DFT results

Within r²SCAN+rVV10, CsP₂ON₃ in #74 is found to have a density ρ of 4.20 g cm⁻³ and a cohesive energy of 4.70 eV atom⁻¹.
Within r²SCAN, ThMnAl in P4/nmm is found to have a density ρ of 7.71 g cm⁻³, a decomposition energy (negative if stable) of 61 meV per atom, a cohesive energy of 4.49 eV atom⁻¹ and an electronic density of states at the Fermi level N(E_F) of 0.55 per eV per atom.
Tl₂HfO₃ in #62 was studied in r²SCAN, where its cell volume per atom equals 21.8 Å³/atom.
CoBe₅ in #216 (double counting: fixed, kelvin: 600) was studied in PBEsol+DMFT at 600 K with a fixed double counting, paramagnetic, where its paramagnetic DMFT band gap equals 0.0 eV, its effective mass enhancement from dynamical mean-field theory equals 1.3, its DMFT-calculated electronic heat capacity coefficient per f.u. equals 9.2 mJ/(mol K²), its largest screened local moment along one axis from paramagnetic DMFT equals 0.2 μB and its largest single-axis instantaneous local moment from dynamical mean-field theory equals 1.28 μB.